Compound  Space group  System  Functional  Remark  Defect formation enthalpy ΔH<sub>f</sub> [eV]
orthorhombic Sb3 Sn4 Te1  Cmmm, No. 65  neutral antimony self-interstitial (Sb<sub>i</sub>), vs. pure elements, 32 atoms/cell  hybrid DFT (HSE06)  doubtful: it includes the strain energy of another functional's geometry  1.49
rhombohedral Ba2 La2 Ni1 O12 Te2  R-3, No. 148  neutral missing lanthanum atom (VLa), vs. pure elements, 38 atoms/cell  r2SCAN+rVV10  doubtful: it includes the strain energy of another functional's geometry  14.35
H1 I2 La1  -  neutral missing lanthanum atom (VLa) in a sheet, vs. pure elements, 64 atoms/cell  r2SCAN+D3(BJ)-ATM  doubtful: it includes the strain energy of another functional's geometry  10.45
HgZn4S4Se  Cm  neutral S vacancy (site 2 of 4), 30-atom cell, from the pure elements  r2SCAN+D4  -  1.14
tetragonal Ge1 Mn3  I4/mmm, No. 139  neutral missing germanium atom (VGe), supercell of 32 atoms, under manganese-rich conditions  DFT (PBEsol)  -  2.94
rhombohedral Cr1 Cs1 Te2  R-3m, No. 166  neutral tellurium antisite on the chromium site (TeCr), vs. pure elements, 28 atoms/cell  DFT (r2SCAN)  -  2.27
rhombohedral C5 Hf6  R-3m, No. 166  neutral hafnium self-interstitial (Hf<sub>i</sub>), supercell of 33 atoms, under carbon-rich conditions  DFT (r2SCAN)  -  5.20
tetragonal Cd2 Ge1 Se4  I-4, No. 82  neutral oxygen interstitial (O<sub>i</sub>), vs. pure elements, 35 atoms/cell  DFT (PBEsol)  -  -0.55
hexagonal Ni7 V1  P-6m2, No. 187  neutral vanadium antisite on the nickel site (site 1 of 3), supercell of 24 atoms, under nickel-rich conditions  DFT (r2SCAN)  -  -1.18
orthorhombic Cu11 Ni1 Pt4  Fmmm, No. 69  neutral missing copper atom (VCu) (site 4 of 5), vs. pure elements, 32 atoms/cell  DFT (PBEsol)  -  1.50
monoclinic C2 Hf4 N3 Nb1  Cm, No. 8  neutral missing hafnium atom (VHf) (site 4 of 4), vs. pure elements, 30 atoms/cell  DFT-LDA  doubtful: it includes the strain energy of another functional's geometry  4.89
orthorhombic Ga3 In5 P6 Sb2  Fmm2, No. 42  neutral missing indium atom (VIn) (next to 4 P), vs. pure elements, 32 atoms/cell  GAM  doubtful: it includes the strain energy of another functional's geometry  3.40
PbSb2O6-type manganese(II) antimonate  -  neutral manganese self-interstitial (Mn<sub>i</sub>), vs. pure elements, 27 atoms/cell  DFT (r2SCAN)  -  1.05
tetragonal Cr1 Pt12 Ti3  P4/mmm, No. 123  neutral missing titanium atom (VTi) (site 1 of 2), vs. pure elements, 32 atoms/cell  r2SCAN+rVV10  -  4.00
triclinic Ba8 Ca1 Sr2  P-1, No. 2  neutral missing strontium atom (VSr), vs. pure elements, 33 atoms/cell  DFT (PBEsol)  -  1.07
RuPt2  I4/mmm  neutral H interstitial, 27-atom cell, Ru-rich  r2SCAN+SOC  -  0.90
monoclinic P1 Si1 Te2 Y4  P2/m, No. 10  neutral carbon interstitial (C<sub>i</sub>), vs. pure elements, 32 atoms/cell  r2SCAN+SOC  doubtful: it includes the strain energy of another functional's geometry  1.81
orthorhombic bismuth orthotantalate  Pnc2, No. 30  neutral missing oxygen atom (VO) (3-fold site), vs. pure elements, 24 atoms/cell  SCAN  doubtful: it includes the strain energy of another functional's geometry  4.72
monoclinic Hf1 Se3 Te1 Zr1  Pm, No. 6  neutral hafnium self-interstitial (Hf<sub>i</sub>), vs. pure elements, 24 atoms/cell  DFT-LDA  doubtful: it includes the strain energy of another functional's geometry  -1.51
trigonal Al1 I1 O6 Ra1  P312, No. 149  neutral oxygen self-interstitial (O<sub>i</sub>), vs. pure elements, 27 atoms/cell  SCAN  doubtful: it includes the strain energy of another functional's geometry  2.72
trigonal Al1 Co2 Ge2  P-3m1, No. 164  neutral nitrogen interstitial (N<sub>i</sub>), vs. pure elements, 30 atoms/cell  DFT (PBEsol)  -  1.50
monoclinic Al1 Ga3 P2 Sb2  C2, No. 5  neutral gallium antisite on the antimony site (GaSb), vs. pure elements, 32 atoms/cell  DFT (PBEsol)  doubtful  1.52
Zn4STe3  Amm2  neutral Te interstitial, 32-atom cell, from the pure elements  DFT (PBEsol)  -  1.81
HfZrO  P3m1  neutral Zr-on-Hf antisite, 27-atom cell, from the pure elements  MACE-MPA-0 (machine-learned potential)  -  -0.03